Computed values

When HfTi7Si8 [Pmmm, No. 47] (+1.6% axial strain in the [010] direction) is calculated with GGA-PBEsol, the largest Si–ligand distance in the first coordination shell is 2.936 Å and the average strain perpendicular to the loading direction is -0.611 %.